Calculated properties

We ran optB88-vdW on B2 RhGa [Pm-3m] and found that its theoretical band gap is 0.00 eV.

When ordered Sr2Li2As0.5P0.5Bi [P-6m2] is calculated with DFT-r2SCAN, the effective mass of electrons is 0.41 m0.

When Sc5GaN6 [C2/m] (+2% biaxial strain in the (001) plane) is calculated with SCAN, the directionally averaged hole effective mass (harmonic mean) is 0.418 m0.

We ran PET-OMat-S (machine-learned potential) on FeCuO3 [R-3] and found that its volume per atom is 10.2 Å^3/atom.

We ran SevenNet-l3i5 (machine-learned potential) on MgLa2HfO6 [R-3] and found that its volume per atom is 13.3 Å^3/atom.

When ZrTeSe4 [C2/m] (biaxially strained by -3% in the (100) plane) is calculated with DFT (LDA) (remark: doubtful: the gap is so narrow that the bands may be inverted), the directionally averaged hole effective mass (harmonic mean) is 0.096 m0.

When Co6PtGe4 [P3m1] is calculated with PET-OMat-S (machine-learned potential), the volume per atom is 13.3 Å^3/atom.

When CrTi2SiC4 [P3m1] is calculated with DFT-HSE06 (remark: doubtful: it includes the strain energy of another functional's geometry), the heat of formation is -0.01 eV/atom.